Q: What does DFT (PBEsol) give for Hf3NbRu2 [I-4m2, tetragonal] (remark: doubtful)?
A: The mixing enthalpy with respect to P4/mmm Hf2Ru and P4/mmm Nb2Ru is 10.76 meV atom⁻¹.